DFT-r2SCAN predicts that the (12-38) surface of Ti4Fe3Co (R-3m) has a γ_surf of 2.63 J/m². DFT-r2SCAN predicts that Li2CaTiO4 (I-42m) has a G of 37 GPa and a tensile modulus of 97 GPa. DFT-r2SCAN predicts that the (210) surface of VMo7 (P4/mmm) has a γ_surf of 3.39 J/m². DFT-r2SCAN gives the (010) surface of Fe9Al2B9 (Cmcm) a γ_surf of 2.35 J/m². DFT-r2SCAN predicts that CaCeTiN3 (C2/c) has a G of 53 GPa and a tensile modulus of 135 GPa. r2SCAN+U gives monoclinic Ti₂₂Ta₂O₄₉ (No. 6) a net magnetic moment μ of 0.00 μB per atom. DFT-PBEsol predicts that tetragonal CsTaTeO₆ (No. 91) has a heat of formation of -2.04 eV atom⁻¹. DFT-r2SCAN predicts that cubic InHf₄S₈ (No. 216) has a heat of formation of -1.56 eV atom⁻¹. DFT-HSE06 predicts that triclinic Cd₄AuAl(BF₄)₄F₁₂ (No. 2) has a theoretical minimum direct band gap of 3.36 eV and a theoretical fundamental gap including spin–orbit effects of 3.40 eV. DFT-r2SCAN predicts that the (211) face of triclinic K₁₀Na₈Ge₁₆O (No. 1) has a γ_surf of 0.29 J/m². DFT-r2SCAN predicts that hexagonal ThNiGe (No. 194) has a mean formation energy of a set of vacancies of 2.19 eV. r2SCAN+rVV10 predicts that Ba2LaCu2Si2 (R-3m) has a net magnetic moment μ of 0.00 μB per atom.